compound	symmetry	method	lattice thermal conductivity κ_a at 300 K (Boltzmann transport, HSE06 hybrid functional) [W m⁻¹ K⁻¹]	b-axis lattice thermal conductivity at 300 K (HSE06, phonon BTE) [W m⁻¹ K⁻¹]	κ_L along c at 300 K (HSE06, phonon BTE) [W m⁻¹ K⁻¹]	phonon mean free path at which the normalized cumulative κ_L reaches 0.5 (BTE with HSE06, T = 300 K) [nm]	HSE06-BTE average κ_lat at 300 K with no isotope scattering [W m⁻¹ K⁻¹]	fraction of the scattering of heat-carrying phonons arising from four-phonon (4ph) processes in an HSE06 Boltzmann transport calculation at 300 K [%]
ZnBe2Te3	Cc, no. 9	HSE06	18.88	16.89	18.47	229.1	19.57	7.2
alpha-BaZn2As2	Pnma, no. 62	HSE06	1.60	2.79	1.78	24.7	2.07	6.7
Al2GeTe	I-42d, no. 122	HSE06	23.00	23.00	21.42	362.7	23.69	9.2
AgCd2AlS4	I-42m, no. 121	HSE06	2.89	2.89	2.77	117.9	2.87	25.0
ordered ZnSn0.5Ge0.5P2	I-4, no. 82	HSE06	32.84	32.84	32.75	456.1	35.52	10.0
CaTe3O8	C2/c	HSE06	3.56	2.62	5.54	31.4	4.11	4.2
rhombohedral cadmium metastannate	-	HSE06	8.33	8.33	5.75	58.8	7.57	9.2